According to r²SCAN+rVV10, Zn/W co-substituted GaN in the layered hexagonal phase, kept flat, with cation-site fractions of 12.5% and 4.17%, respectively (σ = 0, single SQS configuration, Ga40Zn6W2N48) has an effective coordination of Ga atoms of 3.6, a mean Ga bond length of 1.942 Å, an effective coordination of Zn atoms of 3.5, a mean Zn bond length of 2.003 Å, an effective coordination of W atoms of 3.8 and a mean W bond length of 1.896 Å.